Computed values

When a S-for-N substitution neighboring an interstitial F atom in wurtzite gallium mononitride (P6_3mc, no. 186) (charge 0, Cs symmetry, local vibrational mode: the 5th highest of 7, in a phonon gap) is calculated with DFT-r2SCAN, the fraction of the mode's kinetic energy localized on the defect's F atom is 0.42, the fractional contribution to the kinetic energy of the mode from one sulfur atom located 2.35 Å from the defect fluorine is 0.27, the fraction of the mode's kinetic energy on a nearby Ga atom (larger contribution of 2 such atoms) is 0.08, the fraction of the mode's kinetic energy on a Ga atom 1.98 Å from the defect's F atom (larger fraction of 2 such atoms) is 0.04, the lesser of the fractional contributions to the mode kinetic energy from the 2 Ga neighbours 1.98 Å away from the F of the defect is 0.04 and the fractional contribution of a nearby gallium atom to the kinetic energy of the mode (lesser of 2 such contributions) is 0.03.